Calculated properties

At the DFT-PBEsol level, TiZrHf2O8 (#160) (8 GPa) shows an electron effective mass of 2.13 m_0.
At the DFT-PBE level, Ag6S2HCl (#5) shows an electron effective mass of 0.31 m_0.
According to AM05, GeSi2N4 (Pm) has an electron effective mass of 0.40 m_0.
According to DFT-PBEsol, polar orthorhombic HfO2 (#29) has an electron effective mass of 1.82 m_0.
According to PBE+D3(BJ), KLiHI (P4mm) (+1.5% biaxial strain in the (100) plane) (remark: doubtful) has an electron effective mass of 0.65 m_0.
At the DFT-PBE level, YSc2InN4 (P2/m) (-0.5% uniaxial strain along [001]) shows an electron effective mass of 0.29 m_0.
According to PW91, VNbLi2O6 (#146) (remark: doubtful) has an electron effective mass of 3.42 m_0.
According to PBEsol+D3(BJ), ordered CdI1.5Cl0.5 (#166) (under biaxial strain of +1.6% in the (0001) plane) has an electron effective mass of 0.46 m_0.
At the PW91+U level, a 2D sheet of WCu2S4 (uniaxial ΔL/L_0 = +2% along the in-plane direction orthogonal to a shortest lattice vector) shows an electron effective mass of 1.24 m_0.
At the DFT-PBEsol level, a 2D sheet of As2STe2 shows an electron effective mass of 0.09 m_0.
At the DFT (LDA) level, ZnCdMgO3 (#8) shows an electron effective mass of 0.15 m_0.
According to LAK, Pb2CO3Br2 (#127) (2.5 GPa) has an electron effective mass of 0.53 m_0.
According to WC, Al2YLuO6 (#123) (4 GPa) has an electron effective mass of 0.44 m_0.
At the PBE+U level, orthorhombic tridymite (SiO2) (#20) shows an electron effective mass of 2.73 m_0. Experimentally, SiO2 (amorphous) has an electron mass of 0.5 m_e (film, tunnelling effective mass, thermally grown thin oxide, Fowler-Nordheim tunnelling).
According to DFT-PBE, LuYSe2F2 (#166) (+1.6% equibiaxial strain in (0001), other strain components zero) has an electron effective mass of 0.54 m_0.
According to DFT-PBE, T2-phase NbNaO3 (under biaxial strain of +2% in the (110) plane) (remark: doubtful) has an electron effective mass of 0.42 m_0.
At the DFT (LDA) level, NbScO4 (#115) (remark: doubtful) shows an electron effective mass of 0.57 m_0.
At the DFT-PBE level, PbB2SiO6 (#148) shows an electron effective mass of 1.40 m_0.
According to DFT-r2SCAN, Al2InSc3N6 (#8) has an electron effective mass of 0.30 m_0.
At the DFT-PBEsol level, W2GaCuO8 (#15) (under biaxial strain of +2% in the (100) plane) shows an electron effective mass of 1.94 m_0.
At the DFT-PBE level, Al2In2P3As (#6) shows an electron effective mass of 0.32 m_0.
At the DFT-PBE level, AlScYN3 (#44) (remark: doubtful) shows an electron effective mass of 0.28 m_0.
At the DFT-PBEsol level, MnZnO3 (R32) (+1.5% biaxial strain in the (0001) plane) (remark: doubtful) shows an electron effective mass of 3.12 m_0.
According to DFT-PBEsol, AlGaIn2O6 (#8) (under biaxial strain of -3.6% in the (100) plane) has an electron effective mass of 0.24 m_0.
According to DFT-PBEsol, AlInSc2O6 (#8) (at the lattice parameters of Sc2GaAlO6) has an electron effective mass of 0.42 m_0.
At the DFT-PBE level, ZnCd4MgTe6 (#8) (under biaxial strain of -0.5% in the (001) plane) shows an electron effective mass of 0.08 m_0.
At the DFT-PBEsol level, MnCaC2O6 (#148) shows an electron effective mass of 1.77 m_0.
According to DFT-PBEsol, Ti2CaGeO6 (#225) (3 GPa) has an electron effective mass of 0.55 m_0.
At the DFT-r2SCAN level, AlGa2In3N6 (#156) shows an electron effective mass of 0.11 m_0.
According to DFT-PBE, Ti2Ni2GaP (R3m) has an electron effective mass of 0.99 m_0.
At the GFN1-xTB (tight binding) level, ZrSi7C8 (P3m1) shows an electron effective mass of 4.41 m_0.
According to revPBE, ZnTe (#156) has an electron effective mass of 0.09 m_0. Experimentally, ZnTe (F-43m) has an electron mass of 0.116 m_e (magneto-optical).